Calculated properties

Compound; Symmetry; Method; Result
CsK2Cu2F7; No. 139; r2SCAN+U; "mean Bader atomic volume of cesium 26.9 Å3; mean Bader atomic volume of potassium 19.3 Å3; mean Bader atomic volume of copper 8.9 Å3; mean Bader atomic volume of fluorine 14.0 Å3"
C16H28N6O18P4Zn2; No. 2; r2SCAN+rVV10; "mean Bader atomic volume of nitrogen 11.6 Å3; mean Bader atomic volume of hydrogen 4.4 Å3; mean Bader atomic volume of zinc 10.0 Å3; mean Bader atomic volume of carbon 8.4 Å3; mean Bader atomic volume of phosphorus 3.5 Å3; mean Bader atomic volume of oxygen 16.3 Å3"
Nb2Pd5Pt5; C2/m; DFT (r2SCAN); "mean Bader atomic volume of niobium 11.8 Å3; mean Bader atomic volume of palladium 14.9 Å3; mean Bader atomic volume of platinum 17.2 Å3"
HfCo; No. 63; DFT (r2SCAN); "mean Bader atomic volume of hafnium 14.1 Å3; mean Bader atomic volume of cobalt 17.6 Å3"